DFT results

Task: estimate the r2SCAN meta-GGA result for interstitial O near the SiO2 interfaces with the +c and −c polar faces of 4H-SiC (interface model 3) (0.7 Å into the amorphous SiO2 from interface 1, the Si face, (0001), of 4H-SiC against SiO2, bonded to 1 C + 1 Si at charge +2, bonded to 2 Si at charge -2) (remark: one site in one model; one charge is only metastable; the same calculation in HSE06 missed its lab check).
Answer: E(+1/0) − EV in terms of the 4H-SiC valence band edge -0.04 eV

Task: estimate the HSE06 hybrid DFT result for a near-interface V_C at Al2O3/4H-SiC(0001) (4.0 Å into the 4H-SiC from interface 1, the Si face, (0001), of 4H-SiC against Al2O3, at a site bonded to 4 Si) (remark: one site in one model; this method missed its lab check).
Answer: E(+2/+1) − EV in terms of the 4H-SiC valence band edge 1.51 eV, +2/+1 defect level measured down from the conduction-band bottom of 4H-SiC 1.63 eV, E(+2/+1) − EV, with EV of amorphous Al2O3 3.04 eV, EC − Et (+2/+1, a-Al2O3) 2.39 eV, E(+1/0) − EV in terms of the 4H-SiC valence band edge 1.58 eV and +1/0 defect level measured down from the conduction-band bottom of 4H-SiC 1.56 eV